Q: What does PBE0-D3(BJ) give for gaseous BiCl2(NiPr2)?
A: The shortest Bi-Cl distance, centre to ligand is 2.443 Å, the upper end of the range of central Bi to ligand Cl distances is 2.468 Å, the Bi-N bond distance, center to ligand is 2.087 Å, the central Bi atomic charge from intrinsic atomic orbitals is 1.11 e and the central-atom Bi charge from Bader charge analysis is 1.53 e.